Formula, Space group, Case, Method, Remark, Energy of substitution [eV]
cinnabar-type mercury selenide, "P3221, #154", "Pt_Hg, 1 in 12", PET-OMat-S (machine-learned potential), doubtful: it includes the strain energy of another functional's geometry, 0.82
zircon-type ScVO4, I41/amd, "Ta substituting for V, 1 in 6", r²SCAN+SOC, doubtful: it includes the strain energy of another functional's geometry, -0.59
Zr3MoRh2, P-3m1, "Pd substituting for Rh (site 1 of 3), 1 in 12", vdW-DF-cx, doubtful: it includes the strain energy of another functional's geometry, 0.45
D022 vanadium trialuminide, "I4/mmm, #139", "Ag_V, 1 in 9", N12, doubtful: it includes the strain energy of another functional's geometry, 2.21
CoPt2, "P-62m, #189", "Ni_Pt (12-fold site), 1 in 18", hybrid DFT (HSE06), doubtful: the reference from which the result counts may be unsound, -2.02
MgCd3Zn2Se6, "Cm, #8", "S_Se (site 4 of 6), 1 in 18", DFT (r2SCAN), -, -0.24
Ge13SiC2, "P1, #1", "Pb_Ge (site 2 of 13), 1 in 26", BLYP, doubtful: it includes the strain energy of another functional's geometry, 0.26
BaIrNiSi2, "I-4m2, #119", "Mn_Ir, 1 in 5", DFT (r2SCAN), -, 1.68